Calculated properties

cubic Ag4MoWO8 in F-43m, no. 216
functional: SCAN+rVV10
formation enthalpy: -1.37 eV per atom

monoclinic K2NH5 in Cm, no. 8
functional: LDA
formation enthalpy: -0.40 eV per atom

orthorhombic Hf3Ir3Co3Al2In in Imm2, no. 44
functional: PBEsol
formation enthalpy: -0.66 eV per atom

orthorhombic CsRbCdPb in Ama2, no. 40
functional: PBEsol+D3(BJ)
remark: doubtful: it includes the strain energy of another functional's geometry
formation enthalpy: -0.11 eV per atom

hexagonal Mg4Pt2GaSi in P-6m2, no. 187
functional: HSE06
remark: doubtful: it includes the strain energy of another functional's geometry
formation enthalpy: -0.74 eV per atom

rhombohedral Mg2Pb3S4Se in R-3m, no. 166
functional: PBEsol
formation enthalpy: -0.86 eV per atom

CaIn2PbBr6 in R3
functional: SevenNet-0 (machine-learned potential)
formation enthalpy: -1.28 eV per atom

KRbSn2O3 in R-3m
functional: LDA
remark: doubtful: it includes the strain energy of another functional's geometry
formation enthalpy: -1.64 eV per atom

tetragonal Ti4Ru2NiPtBi4 in I-4, no. 82
functional: MACE-MPA-0 (machine-learned potential)
formation enthalpy: -0.31 eV per atom

CaCuO2 in Cmmm
functional: SCAN+rVV10
remark: doubtful: it includes the strain energy of another functional's geometry
formation enthalpy: -2.00 eV per atom

orthorhombic Hf6Fe5Ni in Immm, no. 71
functional: r2SCAN
formation enthalpy: -0.14 eV per atom

rhombohedral La2Pd6B in R-3m, no. 166
functional: optPBE-vdW
remark: doubtful: it includes the strain energy of another functional's geometry
formation enthalpy: -0.75 eV per atom

monoclinic Ti8Al2CN3O2 in Cm, no. 8
functional: r²SCAN+rVV10
remark: doubtful: it includes the strain energy of another functional's geometry
formation enthalpy: -1.77 eV per atom

orthorhombic Mg3Y2Au2 in Cmmm, no. 65
functional: PET-OMat-S (machine-learned potential)
formation enthalpy: -0.49 eV per atom

ZnCdHg3S2Te3 in Pm
functional: PET-OMat-S+D3(BJ) (machine-learned potential)
formation enthalpy: -0.26 eV per atom

orthorhombic Cd2Hg3Te5 in Imm2, no. 44
functional: r2SCAN
formation enthalpy: -0.34 eV per atom